{"formula": "ZrMn4Ni15", "sg": "P4/mmm, #123", "xc": "r2SCAN with spin–orbit coupling", "MAE per unit volume [MJ/m³]": -0.12, "magneto-crystalline anisotropy energy E_MCA [meV per magnetic atom]": -0.013}
{"formula": "GaAlF6", "sg": "R-3, #148", "case": "Ti-for-Al substitution", "xc": "r2SCAN with HSE06 band edges", "(0/−1) charge transition level below the CBM [eV]": 0.27}
{"formula": "LaPtO3", "sg": "Pbcm, #57", "xc": "r2SCAN shifted to the HSE06 gap", "RI at 589 nm": 1.51}
{"formula": "SrFe3Ge2", "sg": "P63/mmc, #194", "xc": "r2SCAN with spin–orbit coupling", "MAE per unit volume [MJ/m³]": 0.13, "magneto-crystalline anisotropy energy E_MCA [meV per magnetic atom]": 0.029}